First-principles data

zinc-blende BP (space group F-43m), Mn on B's site
functional: DD-RSH-CAM
distance from the Mn atom to its nearest neighbour, P (charge +1): 2.24 Å
displacement of the Mn atom from the lattice site (charge +1): 0.01 Å
distance from the Mn atom to its nearest neighbour, P (charge 0): 2.22 Å
displacement of the Mn atom from the lattice site (charge 0): 0.01 Å
distance from the Mn atom to its nearest neighbour, P (charge -1): 2.21 Å
displacement of the Mn atom from the lattice site (charge -1): 0.02 Å

In4AsP3 (space group P-43m, cubic), Mn_i, chemically ordered alloy
functional: DFT-HSE06
remark: this charge state isn't settled
distance from the Mn atom to its nearest neighbour, P (charge +2): 2.51 Å